Calculated properties

* Os1 Pd4 Ru2 (space group No. 12): r2SCAN meta-GGA energy of formation 0.2 eV/atom
* P1 S2 Sc4 Si1(100) surface (space group No. 119), 7.9-Å-thick slab: HSE06 hybrid DFT (remark: doubtful: it includes the strain energy of another functional's geometry) surface energy 0.8 J/m2
* Fe1 Ga2 Y8(110) surface (space group No. 12), 9.5-Å-thick slab: MACE-MPA-0 (machine-learned potential) surface energy 0.9 J/m2
* La1 Lu1 O2 (space group No. 166), neutral H in an interstitial position (H(i)), 28-atom supercell: DFT-LDA density of states within about 0.4 eV of the Fermi level 0.276 states/eV per atom
* Cr3 Ga2 Mn1 (space group No. 99), Ga-site Sn (Sn(Ga)) (next to 6 Cr, 4 Ga and 4 Mn), 1 in every 8 substituted: DFT-LDA density of states within about 0.4 eV of the Fermi level 0.842 states/eV per atom
* Cs4AuBr3 (space group Cmmm), Se substituting for Br (site 1 of 2), 1 in 12: HSE06 hybrid DFT calculated widest gap near the Fermi level 2.518 eV, calculated gap between filled and empty levels 1.233 eV, net spin moment of the cell 1 μB
* Ga3B15P16O2 (space group Cm), middle pair: GFN1-xTB (tight binding) density of states within about 0.4 eV of the Fermi level 0.078 states/eV per atom
* PtCu3 (space group Pm-3m), Mo substituting for Pt, 1 in 8: SCAN+rVV10 (remark: doubtful: it includes the strain energy of another functional's geometry) substitution energy 2.6 eV
* NbWO4 (space group I41md): DFT (PBEsol) lowest optical phonon at the zone centre (negative if imaginary) 135.4 cm⁻¹
* Al1 C1 Mo1 Ti1 (space group No. 186): PET-OMAD-S (machine-learned potential) energy of formation -0.6 eV/atom
* Cs2 O3 Sn2 (space group No. 166), Cs-site Ba (Ba(Cs)) (site 2 of 2), Ba doping level: 6.25%: r2SCAN-L calculated widest gap near the Fermi level 1.120 eV, calculated gap between filled and empty levels 0.000 eV
* MgNiSi (space group Pnma), (010) surface, 4.0 Å film: TM (remark: doubtful: it includes the strain energy of another functional's geometry) surface energy 1.6 J/m2
* Ga2 Se3 Te1 Zn1 (space group No. 5): r2SCAN meta-GGA hole mass (harmonic mean over directions) 0.333 m_e
* Br1 H1 O1 Rb2(010) surface (space group No. 11), 8.8-Å-thick slab: DFT (PBEsol) ionization energy 4.6 eV
* As3 Bi1 S6 (space group No. 11): r2SCAN+D3(BJ) energy of formation -0.2 eV/atom
* Cd5Hg3Se2Te6 (space group Pmm2), Sb substituting for Te (site 2 of 4), 1 in 12: HSE06 hybrid DFT (remark: doubtful: it includes the strain energy of another functional's geometry) substitution energy 1.8 eV